Simulation summary

| Compound | Space group | Functional | HSE06 Fermi surface complexity factor for electrons | HSE06 electron effective mass along the lightest direction [m₀] | HSE06 electron effective mass along the heaviest direction [m₀] | Smallest HSE06-calculated vertical energy difference between the electron band and the next band near the CB edge [eV] | Assured HSE06 conduction-band complexity factor | Assured electron density-of-states effective mass (HSE06) [m₀] |
|---|---|---|---|---|---|---|---|---|
| BaLaCuTe3 | Pnma | HSE06 | 1.1 | 0.29 | 0.74 | 0.37 | 1.1 | 0.52 |